Calculated properties

* ZrTiO4 (C2), (100) surface, 9.7 Å film: DFT-PBEsol average nearest-neighbor distance 1.886 Å, slab thickness between the outermost nuclei 9.160 Å, shortest interatomic distance 1.784 Å